Simulation summary

- monoclinic Y2Pd2Al in C2/c: r²SCAN imaginary part of the interband dielectric function at 3 eV 6.2, imaginary part of the interband dielectric function at 5 eV 6.9